DFT results

Task: estimate the GGA-PBE result for tetragonal InNa₃Rb₂S₄ (P4₂/mcm).
Answer: net magnetic moment μ 0.00 μB per atom

Q: What does r2SCANh give for Ge2ON2 (Cmc21)?
A: The formation enthalpy is -0.67 eV atom⁻¹.